Calculated properties

CoN (cobalt mononitride) (No. 216) | DFT (r2SCAN) | formation energy: 0.11 eV per atom
C(0001) (P63/mmc) on Ni(111) (Fm-3m) | r2SCAN+rVV10 | work of interfacial separation: 0.591 J/m^2 | minimum distance across the interface d_min: 2.21 Å | junction contact potential: -0.700 eV
P42/mnm MgF2(100) on F-43m GaAs(100) | r2SCAN+rVV10 with HSE06 band edges | VBO (film relative to the substrate): -7.11 eV | CBO (film relative to the substrate): 1.21 eV
TiTa2V2C3 (No. 166) | DFT (r2SCAN) | ρ: 9.62 g/cc | energy relative to the most stable decomposition products: 50 meV/atom | atomization energy per atom: 7.30 eV per atom | density of states at the Fermi level: 0.27 per eV per atom
LiBr(100) (Fm-3m) grown on ZnSiAs2(100) (I-42d) | r2SCAN+rVV10 with HSE06 band edges | VBO (film relative to the substrate): -1.60 eV | CBO (film relative to the substrate): 2.84 eV
Si1−xGex (x = 0.0625)/Si0.4375Ge0.5Sn0.0625 heterojunction, strained to Si0.625Ge0.375 (001) | HSE06 with spin–orbit coupling | CBO (second layer relative to the first layer): 0.349 eV | VBO (first layer relative to the second layer): -0.516 eV | computed E_g(first layer): 0.892 eV | computed E_g(second layer): 0.726 eV
Cs(100) (Im-3m) on CaS(100) (Fm-3m) | r2SCAN+rVV10 (remark: this method failed a lab check: work of separation) | work of interfacial separation: 0.155 J/m^2
CuBeAlSi2S7 (No. 169) | DFT (r2SCAN) | ρ: 2.46 g/cc | atomization energy per atom: 4.26 eV per atom
TaC(100) (Fm-3m) on MgO(100) (Fm-3m) | r2SCAN+rVV10 | minimum distance across the interface d_min: 2.42 Å | potential step due to the interface dipole: 0.945 eV
Sc2O2S(0001) (P63/mmc) on Al2O3(0001) (R-3c) | r2SCAN+rVV10 | work of interfacial separation: 1.40 J/m^2 | minimum distance across the interface d_min: 1.81 Å | potential step due to the interface dipole: -0.786 eV
KF(100) (Fm-3m) on CaO2(001) (I4/mmm) | r2SCAN+rVV10 | work of interfacial separation: 0.376 J/m^2 | minimum distance across the interface d_min: 2.28 Å | potential step due to the interface dipole: -0.486 eV
Au(110) (Fm-3m) on Gd2Ti2O7(110) (Fd-3m) | r2SCAN+rVV10 (remark: this method failed a lab check: work of separation) | work of interfacial separation: 0.704 J/m^2
Pm-3m NbIr3(110) on F-43m BAs(110) | r2SCAN+rVV10 | minimum distance across the interface d_min: 2.03 Å | potential step due to the interface dipole: -0.342 eV
I4/mmm In(110) on F-43m ZnS(100) | r2SCAN+rVV10 with HSE06 band edges (remark: this method failed a lab check: a barrier's change between two metals on one substrate) | Schottky barrier to the conduction band: 1.31 eV | Schottky barrier to the valence band: 2.10 eV [lab value: In on ZnS: Schottky barrier for electrons 1.5 eV (300 K, n-type)]
Ru(10-10) (P63/mmc) on SrBi2O4(100) (C2/m) | r2SCAN+rVV10 (remark: this method failed a lab check: work of separation) | work of interfacial separation: 1.08 J/m^2
Hg7CdGa16O32 (No. 215) | DFT (r2SCAN) | ρ: 7.98 g/cc | energy relative to the most stable decomposition products: 42 meV/atom | atomization energy per atom: 4.11 eV per atom